beta-gallium oxide, O-site Cl, threefold-coordinated O site with two octahedral Ga neighbors, charge state +1, free-carrier scattering neglected, defect concentration 1×10²⁰ cm⁻³, 300 K, RTA by HSE06 (partly with r2SCAN force constants) + T-matrix and Boltzmann transport (remark: the same calculation in r2SCAN missed its lab check on dopants that give free carriers; the defect's scattering is probably a little low) => frequency up to which the spectral thermal conductivity integrates to 50% of κ_lat 2.1 THz, phonon mean free path Λ corresponding to a normalized cumulative thermal conductivity of 50% 78 nm
m-hafnium oxide, O-site F paired with an O vacancy, most stable configuration on the diffusion path by HSE06 hybrid DFT (remark: the pair may not be bound; a rival form or path lies close; not checked against measurements) => defect relaxation volume in charge state +3 at E_F = E_VBM 0.7 Å³, relaxation volume at charge +3, Fermi level at the bottom of the conduction band 0.9 Å³
gaseous POCl2⁻, singlet, anion of: dichlorooxophosphorus by ωB97X-D3(BJ) => harmonic frequency ω_1 (of 6 modes, lowest first) 153 cm^-1, harmonic frequency ω_2 (of 6 modes, lowest first) 230 cm^-1, harmonic frequency ω_3 (of 6 modes, lowest first) 288 cm^-1, harmonic frequency ω_4 (of 6 modes, lowest first) 366 cm^-1, harmonic frequency ω_5 (of 6 modes, lowest first) 436 cm^-1, harmonic frequency ω_6 (of 6 modes, lowest first) 1238 cm^-1
InP (F-43m) with 6.25% of the P atoms replaced by Ge (1.2×10²¹ cm⁻³), without spin-orbit coupling, r2SCAN+rVV10 cell size and shape kept as before doping, periodically spaced neutral dopants by TASK on r2SCAN geometries (remark: not checked against measurements) => cell volume times rms matrix element of the dopant potential between valence states separated by 0.76 Å⁻¹ and lying 0.25 eV from the band edge 170 eV Å³
HfBr3 (space group P63/mcm) by r2SCAN+rVV10//rev-vdW-DF2 (remark: not checked against measurements; has imaginary modes; open d shells are described poorly without a U) => harmonic formation enthalpy at 298 K relative to solid Hf and gaseous Br2 at 1 bar -1.701 eV atom⁻¹
gas-phase ion-pair formation e⁻ + AlH2(NEtMe) → AlH(NEtMe)⁺ + H⁻ + e⁻ by r2SCAN-D4//ωB97X-D3(BJ) (remark: not checked against measurements) => 0 K thermochemical limit for the reaction 9.10 eV
bare, unpassivated (001) surface of the C54 polymorph of TiSi2, Cl atom (bonded to Ti of the surface) of reacted TaCl5 (split into Cl4Ta (on Si and Ti) and Cl (on Ti)), θ = 0.64 nm⁻² by r2SCAN on r2SCAN+rVV10 geometries (remark: the thin slab distorts; the surface is metastable, as it has a lower form; other products may be lower) => Bader atomic charge q(Cl) in the electronic ground state -0.63 e, Cl Bader charge (core-hole state, incl. hole charge) -0.01 e, change in adsorbate Bader electron population from the ground state to the core-hole state (overestimates electron transfer) 0.45
CaZn2Ge2 (space group I4/mmm), r2SCAN structure by LAK + Boltzmann transport with a constant mean free path (remark: the same calculation in r2SCAN missed its lab check; a component's sign depends on the scattering that is assumed) => low-field ordinary Hall constant at 295 K for a field applied along the a direction (positive if hole-like) 1.53 ×10⁻¹⁰ m³/C, ordinary weak-field Hall coefficient at 295 K with the field along the c axis (negative for electron-like carriers) -0.416 ×10⁻¹⁰ m³/C, direction-averaged initial slope dρ_H/dB of the ordinary Hall resistivity at 295 K (negative if electron-like) 0.883 ×10⁻¹⁰ m³/C
SeHCl⁻(g) → SeH(g) + Cl⁻(g) by ωB97M-V//ωB97X-D3(BJ) (remark: not checked against measurements) => 0 K dissociation energy 0.60 eV
vacancy-compensated Y-doped HfO2 (monoclinic, P21/c) with 6.25% Y on cation sites and 1.56% vacancies on O sites, polar-phase (001) in-plane lattice, ε_∥ = +2%, this phase in its lowest-energy epitaxial orientation, single quasirandom Hf30Y2O63 supercell by r2SCAN+rVV10 => calculated density 9.762 g/cc, effective polar phonon frequency 342 cm^-1
otherwise H-terminated 4H-SiC(11-20), reaction SiH2Cl2(g) → SiHCl2* + H* (dissociative adsorption; SiHCl2 goes to the C atom and H to the Si atom) at two bonded surface atoms (bare Si and bare C), surface supercell of 1.07 nm² by transition-state theory on r2SCAN+rVV10 (remark: this method missed its lab check on barriers) => base-10 logarithm of the per-site rate (s⁻¹, per free site) of barrier crossing from the gas at 1 Torr and 1100 °C 2.3, base-10 logarithm of the per-site rate (s⁻¹, per free site) of barrier crossing from the gas at 1 Torr and 1350 °C 2.2, base-10 logarithm of the per-site rate (s⁻¹, per free site) of barrier crossing from the gas at 1 Torr and 1600 °C 2.2, log₁₀ of the first-order rate constant for reaction from the adsorbed state, in s⁻¹, at 1100 °C 11.5, log₁₀ of the first-order rate constant for reaction from the adsorbed state, in s⁻¹, at 1350 °C 11.6, log₁₀ of the first-order rate constant for reaction from the adsorbed state, in s⁻¹, at 1600 °C 11.6
the gas-phase abstraction WOF4 + CH3 → WOF3 + CH3F by ωB97X-D3(BJ) => entropy of reaction at 298 K and 1 bar 37.0 J/(mol K), ΣZPE(products) − ΣZPE(reactants) 15.7 kJ/mol
ruthenium aluminide (space group Pm-3m), (001)[100] shear loading, all other σ_ij = 0 by r2SCAN meta-GGA (remark: past the first instability in r2SCAN) => relative volume change at 17.5% shear strain 2.0 %, relative volume change at 21% shear strain 2.8 %, relative volume change at 24.5% shear strain 3.8 %, relative volume change at 28% shear strain 4.8 %, relative volume change at 31.5% shear strain 5.8 %
decomposition of surface-bound CCHC(C)O to surface-bound CCC(C)O and hydrogen adatom on Mo(110) by harmonic transition-state theory on optB88-vdW//rev-vdW-DF2 (remark: the same calculation in rev-vdW-DF2 missed its lab check on barriers) => log10 k_fwd (s⁻¹) at 200 °C 3.1, log10 k_fwd (s⁻¹) at 300 °C 4.8, log10 k_fwd (s⁻¹) at 400 °C 6.1, base-10 logarithm of the per-site reverse rate constant in s⁻¹ at 300 °C and unit coverages 5.0
non-crystalline SiCN hydrogenated to 39 at.% H (cell formula Si36N22C28H54), reaction Si-N + HF → Si-F + H-N of one molecule with one Si-N bond, lowest value found among bonds of this type by rev-vdW-DF2 on r2SCAN+rVV10 geometries (remark: barely checked against measurements; the glass is a bond-switching model; probably about 0.2 eV too low, to judge by coupled cluster on molecules; the molecule may have easier ways to react) => E_TS (vs. free gas + empty glass) -0.33 eV
gaseous C2H2, name: acetylene by ωB97X-D3(BJ) => length of the C–H bond 1.066 Å, R_C–C 1.196 Å
wurtzite-structure AlN containing 4.17 at.% zinc and 4.17 at.% silicon relative to total cations, fully relaxed, one Al44Zn2Si2N48 SQS, uniform switching through the layered hexagonal (P6_3/mmc) structure by r2SCAN+rVV10 => mean anion shift relative to the cation sublattice 1.185 Å, path-averaged effective charge of an anion -2.97 e
amorphous InGaZnO4, H atom (of a hydroxyl; nearest O at 0.963 and 2.54 Å; its O has In at 2.12 Å (which has 6 O), In at 2.13 Å (6 O)) at interstitial H (charge +1; as a hydroxyl; nearest metals In at 2.6 Å, In at 2.7 Å, Ga at 3.0 Å, Ga at 3.0 Å and Zn at 3.4 Å) by HSE06 on r2SCAN geometries (remark: such values missed their lab check, which had only other elements; a learned potential made the glass) => ²H quadrupolar coupling constant (C_Q) 0.313 MHz, quadrupolar asymmetry parameter η_Q 0.06
Ru2Si (ruthenium silicide) (space group Pnma), 0.2 at.% Ru-rich by RPBE + transition-state theory with r2SCAN vibrations (remark: the same calculation in r2SCAN missed its lab check on diffusion in compounds; a lower path may exist) => -d ln D/d(1/k_BT) at 300 °C, D being the net-transport (not tracer) diffusivity of Ru along a 3.38 eV, lg D of Ru parallel to a at 100 °C, mass-transport diffusivity rather than tracer diffusivity, D in cm² s⁻¹ -45.5, lg D of Ru parallel to a at 300 °C, mass-transport diffusivity rather than tracer diffusivity, D in cm² s⁻¹ -29.6, lg D of Ru parallel to a at 400 °C, mass-transport diffusivity rather than tracer diffusivity, D in cm² s⁻¹ -25.2
α-cristobalite SiO2(101) slab terminated with Cl at an areal density of 4.9 nm⁻², etch step (*O)3SiCl + HF(g) + HF(g) → (*O)3SiF + HCl(g) + HF(g) (HF replacing Cl, with a second HF as the proton's relay), in-plane cell area of 1.63 nm² by r2SCAN+rVV10 => ΔZPE‡ (relative to the adsorbed state) -0.07 eV, transition-state ZPVE relative to that of the separated reactants 0.06 eV, zero-point correction ΔE_ZPE to the adsorption energy of the co-adsorbed reactant pair 0.13 eV, ZPVE term in ΔE_r (sep. reactants → sep. products) -0.03 eV
Ni/Si-terminated NiSi(111) with adsorbed CH3NHCH2CH2N(CH3)CH3 by r2SCAN+rVV10//rev-vdW-DF2 (remark: the same calculation in rev-vdW-DF2 missed its lab check on binding energies) => adsorption free energy in the harmonic approximation at 200 °C and 10 Pa -0.52 eV, adsorption free energy in the harmonic approximation at 300 °C and 10 Pa -0.20 eV, adsorption free energy in the harmonic approximation at 400 °C and 10 Pa 0.12 eV
SiF3CH3/RhSi(011) (MnP-type, Si-terminated, axes b < a < c) by detailed balance with unit sticking on r2SCAN+rVV10//rev-vdW-DF2 (remark: the same calculation in rev-vdW-DF2 missed its lab check on binding energies) => log10(k_d/s⁻¹) for desorption at 200 °C 11.8, log10(k_d/s⁻¹) for desorption at 300 °C 12.4, log10(k_d/s⁻¹) for desorption at 400 °C 12.7
tungsten trioxide (space group P21/c), W-site Zr by r2SCAN meta-GGA (remark: this charge state isn't settled) => closest zirconium–oxygen distance, charge state +2 1.94 Å, displacement of Zr from the lattice site in charge state +2 0.62 Å, closest zirconium–oxygen distance, charge state +1 1.96 Å, displacement of Zr from the lattice site in charge state +1 0.48 Å, closest zirconium–oxygen distance, charge state -2 1.95 Å, displacement of Zr from the lattice site in charge state -2 0.04 Å
niobium arsenide (space group I41md), freestanding 0.59-nm-thick (001)-oriented thin film, 4 atomic layers thick, inequivalent surfaces, Nb-terminated top covered by an ordered chlorine overlayer at 8.3 atoms nm⁻², T = 300 K, current ∥ the more conductive in-plane ⟨100⟩ axis by RPBE on rescaled r2SCAN geometries (remark: not checked against measurements) => ballistic conductance per unit width 5.13 G₀/nm, ballistic Landauer conductance per cross-sectional area G/A 0.670 ×10¹⁵ S/m², conductance per unit cross section relative to bulk in the ballistic limit 12.5, bulk-normalized conductivity (CRTA, same τ as bulk) 9.22, G_bal/G_bal,clean along the same crystal direction 1.86